Calculated properties

DFT (r2SCAN) gives Bi1 Sc4 Se3 in I4/mmm a C33 of 188.0 GPa, a C44 of 27.95 GPa, a Poisson's ratio ν_H in the Hill approximation of 0.268, an isotropic aggregate V_P of 4.828 km s⁻¹, a v_t (polycrystal) of 2.717 km s⁻¹ and a θ_D from the mean sound velocity of 320.2 K.
DFT (r2SCAN) gives Pd4 Pt3 in R3 (at the lattice parameters of Pt3Ni4) a C33 of 675.0 GPa, a C44 of 85.12 GPa, a Poisson's ratio ν_H in the Hill approximation of 0.395, an isotropic aggregate V_P of 5.812 km s⁻¹, a v_t (polycrystal) of 2.425 km s⁻¹ and a θ_D from the mean sound velocity of 348.7 K.
DFT (PBEsol) predicts that Ga2 Pt2 Sc1 Sr1 in P-3m1 has a C33 of 98.41 GPa, a C44 of 21.20 GPa, a Poisson's ratio ν_H in the Hill approximation of 0.344, an isotropic aggregate V_P of 3.731 km s⁻¹, a v_t (polycrystal) of 1.820 km s⁻¹ and a θ_D from the mean sound velocity of 223.6 K.
r²SCAN+rVV10 predicts that Nb1 S1 Te3 Zr1 in P3m1 has a C33 of 39.41 GPa, a C44 of 14.86 GPa and a Poisson's ratio ν_H in the Hill approximation of 0.226.
DFT (r2SCAN) predicts that Al1 B1 Sb2 in R3m has a C33 of 168.2 GPa, a C44 of 37.63 GPa, a Poisson's ratio ν_H in the Hill approximation of 0.235, a H_V (empirical estimate) of 6.704 GPa, an isotropic aggregate V_P of 5.104 km s⁻¹ and a v_t (polycrystal) of 3.003 km s⁻¹.
DFT (PBEsol) gives Ba1 Pd2 in P6/mmm a C33 of 73.09 GPa, a C44 of 18.90 GPa, a Poisson's ratio ν_H in the Hill approximation of 0.339, an isotropic aggregate V_P of 3.486 km s⁻¹, a v_t (polycrystal) of 1.721 km s⁻¹ and a θ_D from the mean sound velocity of 196.9 K.
DFT (PBEsol) gives Cu3 Pt5 in P4/mmm a C33 of 270.6 GPa, a C44 of 98.66 GPa, a Poisson's ratio ν_H in the Hill approximation of 0.362, an isotropic aggregate V_P of 4.379 km s⁻¹, a v_t (polycrystal) of 2.034 km s⁻¹ and a θ_D from the mean sound velocity of 285.0 K.
hybrid DFT (HSE06) predicts that Al4 C1 N2 Se1 in I-42m has a C33 of 202.0 GPa, a C44 of 129.7 GPa, a Poisson's ratio ν_H in the Hill approximation of 0.243, an isotropic aggregate V_P of 8.763 km s⁻¹, a v_t (polycrystal) of 5.105 km s⁻¹ and a θ_D from the mean sound velocity of 715.5 K.
HISS gives Be1 Mg3 N2 O1 in P4/mmm a C33 of 357.8 GPa, a C44 of 46.73 GPa, a Poisson's ratio ν_H in the Hill approximation of 0.268, an isotropic aggregate V_P of 9.155 km s⁻¹, a v_t (polycrystal) of 5.153 km s⁻¹ and a θ_D from the mean sound velocity of 789.8 K.
DFT (r2SCAN) predicts that Al1 Ir1 Sc1 in P-62m has a C33 of 156.2 GPa, a C44 of 53.92 GPa, a Poisson's ratio ν_H in the Hill approximation of 0.402, an isotropic aggregate V_P of 4.689 km s⁻¹, a v_t (polycrystal) of 1.899 km s⁻¹ and a θ_D from the mean sound velocity of 248.7 K.
DFT (PBEsol) gives Ga1 O6 Sc1 W1 in P-31c a C33 of 215.3 GPa, a C44 of 84.88 GPa, a Poisson's ratio ν_H in the Hill approximation of 0.303, an isotropic aggregate V_P of 6.596 km s⁻¹, a v_t (polycrystal) of 3.507 km s⁻¹ and a θ_D from the mean sound velocity of 522.6 K.
DFT (PBEsol) predicts that Br1 Cd1 Cl2 K1 in P4/mmm has a C33 of 58.98 GPa, a C44 of 8.84 GPa, a Poisson's ratio ν_H in the Hill approximation of 0.325, an isotropic aggregate V_P of 3.837 km s⁻¹, a v_t (polycrystal) of 1.952 km s⁻¹ and a θ_D from the mean sound velocity of 212.0 K.
DFT (r2SCAN) gives Ga3 La1 Mg4 in P4/mmm a C33 of 105.6 GPa, a C44 of 42.19 GPa, a Poisson's ratio ν_H in the Hill approximation of 0.208, an isotropic aggregate V_P of 5.105 km s⁻¹, a v_t (polycrystal) of 3.100 km s⁻¹ and a θ_D from the mean sound velocity of 361.0 K.
DFT (PBEsol) gives Al5 Ru1 Ti4 in P4/mmm a C33 of 158.0 GPa, a C44 of 116.9 GPa, a Poisson's ratio ν_H in the Hill approximation of 0.258, an isotropic aggregate V_P of 7.013 km s⁻¹, a v_t (polycrystal) of 4.005 km s⁻¹ and a θ_D from the mean sound velocity of 532.5 K.
hybrid DFT (HSE06) gives TaPd6Zn in P4/mmm a C33 of 246.4 GPa, a C44 of 105.2 GPa, a Poisson's ratio ν_H in the Hill approximation of 0.299, an isotropic aggregate V_P of 4.889 km s⁻¹, a v_t (polycrystal) of 2.616 km s⁻¹ and a θ_D from the mean sound velocity of 353.3 K.
DFT (r2SCAN) gives Hf2CSe MAX phase a C33 of 335.5 GPa, a C44 of 136.0 GPa, a Poisson's ratio ν_H in the Hill approximation of 0.213, an isotropic aggregate V_P of 5.332 km s⁻¹, a v_t (polycrystal) of 3.219 km s⁻¹ and a θ_D from the mean sound velocity of 422.4 K.
DFT (PBEsol) predicts that Ru2Cu3 in R-3m has a C33 of 350.2 GPa, a C44 of 74.44 GPa, a Poisson's ratio ν_H in the Hill approximation of 0.314, an isotropic aggregate V_P of 5.660 km s⁻¹, a v_t (polycrystal) of 2.949 km s⁻¹ and a θ_D from the mean sound velocity of 424.1 K.
DFT (r2SCAN) gives As2 Co1 Zr2 in P6_3/mmc a C33 of 174.1 GPa, a C44 of 101.1 GPa, a largest local magnetic moment (spin contribution) of 0.926 Bohr magnetons, a Poisson's ratio ν_H in the Hill approximation of 0.275, an isotropic aggregate V_P of 5.728 km s⁻¹ and a v_t (polycrystal) of 3.190 km s⁻¹.
DFT (r2SCAN) gives La4Zn2Ga in R-3m a C33 of 80.50 GPa, a C44 of 12.69 GPa, a Poisson's ratio ν_H in the Hill approximation of 0.334, an isotropic aggregate V_P of 3.100 km s⁻¹, a v_t (polycrystal) of 1.549 km s⁻¹ and a θ_D from the mean sound velocity of 168.5 K.
DFT (PBEsol) predicts that ordered Sn0.2Si0.8C in P3m1 has a C33 of 487.6 GPa, a C44 of 123.1 GPa, a Poisson's ratio ν_H in the Hill approximation of 0.196, a H_V (empirical estimate) of 22.81 GPa, an isotropic aggregate V_P of 9.702 km s⁻¹ and a v_t (polycrystal) of 5.966 km s⁻¹.
DFT (PBEsol) gives Ba2PdS in R-3m (on the lattice of Ba2PdSe) a C33 of 52.91 GPa, a C44 of 21.52 GPa, a Poisson's ratio ν_H in the Hill approximation of 0.254, an isotropic aggregate V_P of 3.311 km s⁻¹, a v_t (polycrystal) of 1.901 km s⁻¹ and a θ_D from the mean sound velocity of 193.3 K.
DFT (PBEsol) predicts that ScPd5As in P4/mmm has a C33 of 251.9 GPa, a C44 of 73.91 GPa, a Poisson's ratio ν_H in the Hill approximation of 0.326, an isotropic aggregate V_P of 5.124 km s⁻¹, a v_t (polycrystal) of 2.604 km s⁻¹ and a θ_D from the mean sound velocity of 347.3 K.
DFT (r2SCAN) gives C2 Ge2 Ti1 Zr3 in P3m1 a C33 of 268.8 GPa, a C44 of 103.8 GPa, a Poisson's ratio ν_H in the Hill approximation of 0.249, an isotropic aggregate V_P of 6.537 km s⁻¹, a v_t (polycrystal) of 3.778 km s⁻¹ and a θ_D from the mean sound velocity of 498.0 K.
DFT (PBEsol) predicts that Ag1 In4 Pt2 in R-3m (at the lattice parameters of Ni2AgIn4) has a C33 of 245.2 GPa, a C44 of 50.36 GPa and a Poisson's ratio ν_H in the Hill approximation of 0.452.